DFT results

Q: What does r2SCAN give for monoclinic O₃OsSr in C2/m, #12?
A: The mean Os spin magnetic moment including the spin polarization it induces is 0.99 Bohr magnetons.

Task: estimate the r2SCAN result for monoclinic Ag₂Br₈PdTl in P2/m, #10.
Answer: mean Pd spin magnetic moment including the spin polarization it induces 0.98 Bohr magnetons